{"formula": "clean α-Al2O3(0001) slab", "case": "C atom (bonded to 2 C and F; one of 2 alike) of intact adsorbed hexafluorobutadiene, coverage 0.73 per nm²", "xc": "PBEsol ΔSCF on r2SCAN+rVV10 geometries", "remark": "its lab check passed, but had no case like this", "core-level C 1s binding energy (from the vacuum level of the adsorbate-free surface, calibrated to one measured line) [eV]": 292.11}
{"formula": "Si(100)-(2×1) with two H atoms per dimer, one at each end", "case": "C atom (in C10H10Ni; bonded to H, 2 C and Ni; one of 8 alike) of reacted NiCp2 (inserted into a surface Si-Si bond), coverage 0.85 per nm²", "xc": "PBEsol ΔSCF on r2SCAN+rVV10 geometries", "remark": "its lab check passed, but had no case like this; other products may be lower", "core-level C 1s binding energy (from the vacuum level of the adsorbate-free surface, calibrated to one measured line) [eV]": 289.29}
{"formula": "Ru(0001)-(2×2) with 0.25 ML of O in hcp sites", "case": "C atom (in C2H5Zn; bonded to 2 H, C and Zn) of the adsorbed product of the step ZnEt2 → ZnEt* + Et*, coverage 0.99 per nm²", "xc": "PBEsol ΔSCF on r2SCAN+rVV10 geometries", "remark": "its lab check passed, but had no case like this; the product may have lower forms", "core-level C 1s binding energy (from the Fermi level, calibrated to one measured line) [eV]": 283.32}
{"formula": "amorphous InGaZnO4 with 6.9 OH per nm²", "case": "C atom (bonded to O, and to O and Ga of the surface) of intact adsorbed CO, coverage 0.86 per nm²", "xc": "HSE06 ΔSCF on r2SCAN+rVV10 geometries", "remark": "its lab check passed, but had no case like this; one small patch, and a learned potential made the glass; the surface is metastable, as it has a lower form; at best metastable, as a reacted form is lower; a bond of the surface opens; less sure, as electrons probably drifted into a level that the hole pulls down", "core-level C 1s binding energy (from the vacuum level of the adsorbate-free surface, calibrated to one measured line) [eV]": 292.57}